Calculated properties

| formula | space group | case | functional | remark | result |
|---|---|---|---|---|---|
| B₂BaIrRh | I-4m2, No. 119 | neutral H interstitial defect, 25-atom cell, from the pure elements | GGA-PBEsol | - | formation enthalpy -0.7 eV |
| ordered Sn₀.₂₅Ge₀.₇₅ | R3m, No. 160 | - | GGA-PBEsol | - | average volume per atom 26 Å^3/atom |
| GaAl6P4As3 | R3m | neutral Ga-on-P antisite (site 4 of 4), 42-atom cell | r²SCAN | doubtful: the moment doesn't fit the electron count, so bands are partly filled on this k-mesh | total magnetization of the cell 1.75 Bohr magnetons; largest atomic spin magnetic moment 0.300 Bohr magnetons |
| BiGe₂Sb₃Te₈ | Cm, No. 8 | Hg substituting for Sb (site 2 of 3), 1 in 9 | r2SCAN+rVV10 | - | energy of substitution 0.2 eV |